| crystal | symmetry | method | incompressibility [GPa] |
|---|---|---|---|
| Ag<sub>2</sub>WO<sub>4</sub> (silver tungsten oxide) | No. 227 | PBEsol | 86 |
| kotoite-type cadmium orthoborate | - | r²SCAN | 127 |
| YSc3O6 | Ia-3 | r²SCAN | 175 |
| AgF<sub>2</sub> (silver difluoride) | No. 140 | r²SCAN | 64 |
| Nd4TeSe5 | P21/m | r²SCAN+rVV10 | 68 |
| RbNi<sub>12</sub>CuZn<sub>9</sub>Sb<sub>2</sub> | No. 25 | r²SCAN | 87 |
| TiPtSi | No. 216 | r²SCAN+rVV10 | 184 |
| Mn<sub>2</sub>B (dimanganese boride) | No. 2 | r²SCAN | 118 |
| KLi<sub>5</sub>Nb<sub>6</sub>O<sub>12</sub> | No. 166 | r²SCAN | 164 |
| NaSr<sub>3</sub>Ti<sub>4</sub>O<sub>12</sub> | No. 229 | r²SCAN | 183 |
| SrCa<sub>2</sub>B<sub>12</sub>O<sub>21</sub> | No. 6 | r²SCAN | 149 |
| LiZr3Pd2N | Fd-3m | r²SCAN | 147 |